{"formula": "Si2CGe", "sg": "P3m1", "xc": "HSEsol+SOC", "N(E) within ~0.2 eV of E_F [states/eV per atom]": 0.149}
{"formula": "Ba2GaAl", "sg": "R3m", "case": "+4.5% biaxial strain in the (0001) plane", "xc": "r²SCAN", "N(E) within ~0.2 eV of E_F [states/eV per atom]": 0.545, "energy relative to the unstrained structure [meV atom⁻¹]": 31.77, "mean in-plane stress σ_∥ (positive = tensile) [GPa]": 2.500}
{"formula": "W8Hg", "sg": "I4/mmm", "case": "uniaxial strain ε = +3.6% along [001]", "xc": "r²SCAN+SOC", "N(E) within ~0.2 eV of E_F [states/eV per atom]": 0.563, "energy relative to the unstrained structure [meV atom⁻¹]": 19.09, "stress along the uniaxial loading direction (positive for tension) [GPa]": 9.982}
{"formula": "LaPd2Sb", "sg": "R-3m", "xc": "GGA-PBEsol", "N(E) within ~0.2 eV of E_F [states/eV per atom]": 0.385, "avg. Fermi velocity v_F [10⁵ m/s]": 6.321, "G_VRH [GPa]": 29.22, "E_Hill [GPa]": 79.02, "single-crystal elastic constant C11 [GPa]": 152.9, "single-crystal elastic constant C12 [GPa]": 75.60}
{"formula": "B19 TiNi", "xc": "r²SCAN+rVV10", "N(E) within ~0.2 eV of E_F [states/eV per atom]": 0.855, "avg. Fermi velocity v_F [10⁵ m/s]": 3.004}
{"formula": "BaZrCo2", "sg": "P4/mmm", "xc": "HSE12s", "N(E) within ~0.2 eV of E_F [states/eV per atom]": 0.740, "spin polarisation in the vicinity of the Fermi level [%]": 9.72, "maximum site-projected spin moment [Bohr magnetons]": 1.900}
{"formula": "NbWO4", "sg": "P2/m", "xc": "rVV10", "N(E) within ~0.2 eV of E_F [states/eV per atom]": 0.553}
{"formula": "Ag4Al3", "sg": "Immm", "case": "+2% biaxial strain in the (001) plane, other dimensions held", "xc": "r²SCAN", "N(E) within ~0.2 eV of E_F [states/eV per atom]": 0.262, "energy relative to the unstrained structure [meV atom⁻¹]": 8.422, "mean in-plane stress σ_∥ (positive = tensile) [GPa]": 3.915}
{"formula": "WCdInF6", "sg": "P312", "xc": "HSE", "remark": "doubtful: a missing or small moment may come from starting with too little spin, or none", "N(E) within ~0.2 eV of E_F [states/eV per atom]": 0.542}
{"formula": "Co2NbSi2", "sg": "I4/mmm", "xc": "GGA-PBEsol", "N(E) within ~0.2 eV of E_F [states/eV per atom]": 0.490}
{"formula": "TaNiAl", "sg": "P-6m2", "case": "in the TaNiGa lattice", "xc": "GGA-PBEsol", "N(E) within ~0.2 eV of E_F [states/eV per atom]": 0.822, "avg. Fermi velocity v_F [10⁵ m/s]": 2.326, "maximum site-projected spin moment [Bohr magnetons]": 0.000}
{"formula": "Sc2SbSe", "sg": "R3m", "xc": "rSCAN", "N(E) within ~0.2 eV of E_F [states/eV per atom]": 0.665, "avg. Fermi velocity v_F [10⁵ m/s]": 2.883}